Calculated properties

rhenium interstitial in amorphous Ta50C25N25, relaxation started from the biggest holes in the network, averaged over sites by r2SCAN meta-GGA (remark: this method missed its lab check; a learned potential made the glass; a lower path may be missing; the glass settled further at some sites; single hops understate the barrier to diffusion) => minimum migration energy for one hop 2.19 eV, solution energy at the transition state of the lowest-barrier hop (bulk Re reference) 2.94 eV
GaN (P63mc), interstitial Be at the threading mixed (a+c) dislocation, Burgers vector 1/3⟨11-23⟩, line along [0001], glide plane (1-100), lowest core structure found, one defect per 10.4 Å of line by r2SCAN meta-GGA => dNN(Be), bulk, q = +2 1.67 Å, Löwdin partial charge of Be in the bulk for the +2 charge state 1.62 e
Ti2AlN (P63/mmc, hexagonal), chlorine trapped by the aluminum vacancy, Cl in 3-fold Ti coordination by r2SCAN meta-GGA (remark: rough, from a coarse k-mesh) => Ω_rel 4.0 Å3
amorphous In-Ga-O with In:Ga = 1:5, Ga atom (neighbours O at 1.81, 1.81, 1.82 and 1.96 Å; nearest metal Ga at 3.10 Å; 3.5 Å from the defect) at an O vacancy with one H 3.0 Å away (charge 0; as H on metal; the missing O was bonded to 3 Ga; the metals nearest to the vacant site are Ga at 1.6 Å, Ga at 1.8 Å, Ga at 2.2 Å, Ga at 3.5 Å and Ga at 3.5 Å) by r2SCAN meta-GGA (remark: a learned potential made the glass; this form is never the stable one in HSE06) => Ns↑ − Ns↓ in the atom's PAW sphere 0.003 electrons, on-site p spin magnetisation within the PAW radius 0.005 electrons, d component of the site-projected spin magnetisation (PAW sphere) 0.001 electrons